Simulation summary

HSE06 gives V_Si near SiO2/4H-SiC on the polar (0001) and (000-1) faces (in 4H-SiC, 5.8 Å from interface 1 on the Si face (0001) facing SiO2, bonded to 4 C) (remark: one site in one model; the defect moves or rebonds away from this site; this method missed its lab check) a vertical level above valence band of 4H-SiC (charge +1 to 0) of 2.49 eV, a relaxation energy after the vertical transition (charge +1 to 0) of 0.52 eV, a vertical level above valence band of 4H-SiC (charge 0 to +1) of 1.45 eV, a relaxation energy after the vertical transition (charge 0 to +1) of 0.52 eV and a mass-weighted displacement ΔQ between the charge states (+1/0) of 1.8 amu^½ Å.